Simulation summary

α-cristobalite SiO2 (101) with silanol number αOH = 4.9 nm⁻² (single silanols), C atom (in C7H9Ru; bonded to 3 H and C) of the adsorbed product of the step O-H* + Ru(EtCp)(dmpd) → O-Ru(EtCp)* + Hdmpd (dmpd = 2,4-dimethylpentadienyl), coverage 0.61 per nm²
functional: r²SCAN+rVV10
remark: the product may have lower forms
internuclear distance of the carbon-hydrogen bond: 1.09 Å
C-C bond distance: 1.53 Å
z coordinate relative to the highest non-hydrogen atom of the slab without adsorbate: 1.9 Å